DFT results

| compound | theory | interface energy [J/m²] |
|---|---|---|
| RhSn/zinc sulfide (001) interface | r2SCAN | 1.16 |
| HfPt3/4H-SiC(000-1) interface | r2SCAN | 1.46 |
| platinum silicide/silicon(001) interface, with interfacial Ag | r2SCAN | 0.84 |
| ruthenium aluminide/zinc sulfide (001) interface | r2SCAN | 0.73 |
| C49-TiSi2 on Si(110), with segregated Ga | r2SCAN | 1.20 |
| HfZn2/β-Ga2O3(-201) interface | r2SCAN | -2.38 |
| platinum dibismuthide/c-BN(001) interface | r2SCAN | 5.35 |
| lanthanum monosilicide/silicon(110) interface, with interfacial N | r2SCAN | -0.15 |
| scandium/CdZnTe2(110) interface | r2SCAN | -1.19 |
| lanthanum monoselenide/4H-SiC(000-1) interface | r2SCAN | 2.09 |
| NbNi3/aluminum antimonide (110) interface | r2SCAN | 0.51 |
| CuZn on InP(001) | r2SCAN | 0.86 |
| VB2 on GaN(000-1) | r2SCAN | 2.26 |
| Ru2Si/silicon(110) interface, with interfacial Be | r2SCAN | -0.27 |
| Sc2Sb/indium phosphide (110) interface | r2SCAN | -1.00 |
| TiPdGe/6H-SiC(000-1) interface | r2SCAN | 1.23 |
| tantalum digermanide/zinc oxide (0001) interface | r2SCAN | 0.90 |
| titanium monosilicide/AlGaAs2(001) interface | r2SCAN | 0.81 |
| dimolybdenum nitride/gallium nitride (10-10) interface | r2SCAN | 2.02 |
| calcium monosilicide/CdZnTe2(001) interface | r2SCAN | -1.35 |
| titanium diboride/InAlAs2(001) interface | r2SCAN | 2.28 |
| Pd5In3 on AlN(0001) | r2SCAN | 2.11 |
| zirconium nitride/gallium antimonide (110) interface | r2SCAN | 1.12 |
| HfRh3 on Ga2AsP(110) | r2SCAN | 0.11 |